Compound & Symmetry & Case & Functional & Bulk modulus K [GPa] & measured \\
\hline
trigonal Te & P3₁21, #152 & - & PBEsol & 37 & bulk modulus = 23 GPa (measurement temperature between 1 and 300 K) \\
wurtzite InP & P63mc & - & SCAN & 69 & InP (F-43m): bulk modulus = 72.5 GPa \\
Cd6S3SeTe2 & P3m1 & - & PET-OMAD-S (machine-learned potential) & 50 & - \\
rhombohedral HfTi₃C₃N & R3m, #160 & - & PET-OMat-S (machine-learned potential) & 248 & - \\
MgHgSeTe & Pmm2 & - & PET-OMat-S (machine-learned potential) & 38 & - \\
bcc W & - & - & LDA & 339 & bulk modulus = 300 GPa (single crystal, from single-crystal elastic constants) \\
trigonal GaAl₂As₂Sb & P3m1, #156 & - & LDA & 66 & - \\
Ba2ZrPbO6 & P4/mmm & - & SevenNet-0 (machine-learned potential) & 120 & - \\
L12 Ag₃Au & Pm-3m, #221 & - & PET-OMAD-S (machine-learned potential) & 123 & - \\
trigonal InAlSb₂ & P3m1, #156 & - & r2SCAN & 49 & - \\
CsInMoWO8 & P3m1 & - & PBE & 22 & - \\
rhombohedral SnSi₃ & R-3m, #166 & using the GeSi₃ cell parameters & LDA & 124 & - \\
WRh & P-6m2 & - & PBEsol & 312 & - \\
orthorhombic AgCd₂AlS₄ & Pmn2₁, #31 & - & PET-MAD-S 1.6 (machine-learned potential) & 62 & - \\
cubic CSi₇ & P-43m, #215 & - & GFN1-xTB (tight binding) & 106 & - \\
fcc Hf & - & - & r2SCAN & 104 & Hf (hcp, P63/mmc): bulk modulus = 109 GPa \\
cubic BaSrNb₂O₆ & Fm-3m, #225 & - & MACE-MPA-0 (machine-learned potential) & 163 & - \\
rhombohedral InGa₅As₆ & R3, #146 & - & SevenNet-0 (machine-learned potential) & 54 & - \\
cubic Cu₃TaSe₄ & P-43m, #215 & - & PET-OMAD-S (machine-learned potential) & 36 & - \\
tetragonal SnPbSi₆ & P-42m, #111 & using the SnGeSi₆ cell parameters & PBE & 94 & - \\
Y2Ga2AlN5 & R-3m & - & MACE-MPA-0 (machine-learned potential) & 175 & - \\
rhombohedral YAgSeTe & R3m, #160 & - & PET-OMat-S+D3(BJ) (machine-learned potential) & 60 & - \\
tetragonal BaNbSb₂ & I4/mmm, #139 & - & PBEsol & 59 & - \\
cubic SrHfO3 & Pm-3m & - & SevenNet-0 (machine-learned potential) & 168 & - \\